{"compound": "Bi3Sb2Te2", "space_group": "C2/m", "method": "BEEF-vdW", "density of states within about 0.2 eV of the Fermi level [states/eV per atom]": 0.335}
{"compound": "Sc3Cd2In", "space_group": "P4/mmm", "system": "+2.4% (100) biaxial strain, out-of-plane dimension fixed", "method": "BEEF-vdW", "density of states within about 0.2 eV of the Fermi level [states/eV per atom]": 1.078, "energy relative to the unstrained cell [meV/atom]": 9.336, "mean in-plane stress, positive in tension [GPa]": 2.848}
{"compound": "Ti2NbSiGe5", "space_group": "C2", "system": "at 8 GPa", "method": "MS-PBEl", "density of states within about 0.2 eV of the Fermi level [states/eV per atom]": 0.305}
{"compound": "Au2CoSn", "space_group": "P4/mmm", "method": "optB88-vdW+SOC", "density of states within about 0.2 eV of the Fermi level [states/eV per atom]": 1.252, "largest spin moment on one atom [μB]": 1.485, "largest orbital moment on one atom, in size [μB]": 0.211}
{"compound": "Sc3Ru2Fe", "space_group": "P4/mmm", "system": "pressure: 12 GPa", "method": "SCAN+rVV10", "density of states within about 0.2 eV of the Fermi level [states/eV per atom]": 0.706, "spin polarisation near the Fermi level [%]": -42.09, "largest spin moment on one atom [μB]": 2.069}
{"compound": "Fe4Ni3", "space_group": "I4/mmm", "method": "PBEsol", "density of states within about 0.2 eV of the Fermi level [states/eV per atom]": 1.318, "spin polarisation near the Fermi level [%]": -74.21, "largest spin moment on one atom [μB]": 2.647}
{"compound": "Cr2W5", "space_group": "C2/m", "system": "+2.4% biaxial strain parallel to (010)", "method": "PBEsol", "density of states within about 0.2 eV of the Fermi level [states/eV per atom]": 0.570, "energy relative to the unstrained cell [meV/atom]": 28.71, "mean in-plane stress, positive in tension [GPa]": 12.92}
{"compound": "NbAlMo6", "space_group": "P4/mmm", "system": "+4.5% biaxial strain parallel to (001)", "method": "WC", "density of states within about 0.2 eV of the Fermi level [states/eV per atom]": 1.086}
{"compound": "Ti3Fe4Ga", "space_group": "P4/mmm", "method": "AM05", "density of states within about 0.2 eV of the Fermi level [states/eV per atom]": 0.625}
{"compound": "Pb2CGe", "space_group": "R3m", "method": "r²SCAN+rVV10", "density of states within about 0.2 eV of the Fermi level [states/eV per atom]": 0.223, "mean Fermi velocity [10⁵ m/s]": 5.782}
{"compound": "LaFe2Sn", "space_group": "P63/mmc", "method": "AM05", "density of states within about 0.2 eV of the Fermi level [states/eV per atom]": 0.963, "spin polarisation near the Fermi level [%]": -18.25, "largest spin moment on one atom [μB]": 1.821}
{"compound": "TiRhCoCu", "space_group": "F-43m", "method": "LDA", "density of states within about 0.2 eV of the Fermi level [states/eV per atom]": 1.282, "mean Fermi velocity [10⁵ m/s]": 1.943, "spin polarisation near the Fermi level [%]": -10.95, "largest spin moment on one atom [μB]": 0.161}